Task: estimate the ωB97M-V//ωB97X-D3(BJ) result for gaseous BMeF (name: fluoro(methyl)boron).
Answer: B 2p character of the orbital vacated on vertical ionization 43 %, B 2s character of the orbital vacated on vertical ionization 26 %, F 2p character of the orbital vacated on vertical ionization 9 %, C 2p character of the orbital vacated on vertical ionization 6 %, H 1s character of the orbital vacated on vertical ionization 6 % and portion of the vertically ionised orbital falling outside the shells occupied in the free atoms 9 %

Task: estimate the ωB97M-V//ωB97X-D3(BJ) result for gaseous BH2(NMe3) (name: dihydrido(trimethylamine)boron).
Answer: B 2p character of the orbital vacated on vertical ionization 84 %, B 2s character of the orbital vacated on vertical ionization 6 %, portion of the vertically ionised orbital falling outside the shells occupied in the free atoms 5 % and r_rms of the orbital vacated on vertical ionisation 1.6 Å

Task: estimate the ωB97M-V//ωB97X-D3(BJ) result for gaseous BH2(SiH3) (name: (silyl)borane).
Answer: B 2p character of the orbital vacated on vertical ionization 34 %, Si 3p character of the orbital vacated on vertical ionization 33 %, H 1s character of the orbital vacated on vertical ionization 25 %, portion of the vertically ionised orbital falling outside the shells occupied in the free atoms 7 % and r_rms of the orbital vacated on vertical ionisation 1.6 Å

Task: estimate the ωB97M-V//ωB97X-D3(BJ) result for gaseous BCl(NMe2) (name: chloro(dimethylamido)boron).
Answer: B 2p character of the orbital vacated on vertical ionization 43 %, B 2s character of the orbital vacated on vertical ionization 26 %, Cl 3p character of the orbital vacated on vertical ionization 15 %, portion of the vertically ionised orbital falling outside the shells occupied in the free atoms 8 % and r_rms of the orbital vacated on vertical ionisation 1.6 Å